Simulation summary

Q: What does r2SCAN+rVV10 give for the reaction Hf(Me2amd)2* + H(Me2amd)(g) → Hf(Me2amd)3* + H* (on O) (Me2amd = N,N'-dimethylacetamidinate) at a top Hf atom (originally bonded to 5 O) on bare a-HfO2 slab (surface area of 1.19 nm² per cell) (remark: not checked against measurements; a state may be metastable; crowded by its periodic images; one patch of a glass that a learned potential made; the last uptake includes an O atom's return to its site)?
A: The reaction energy of the ligand's uptake is -1.03 eV.

Q: What does ωB97M-V//r2SCAN+rVV10 give for the reaction AlH* + F* + H2(g) → AlH2* + HF(g) at the added Al atom (originally bonded to 5 F) on α-AlF3(01-12) with one extra AlF3 formula unit (surface area of 1.92 nm² per cell) (remark: not checked against measurements; a state may be metastable)?
A: The reaction energy of the ligand's uptake is 2.24 eV.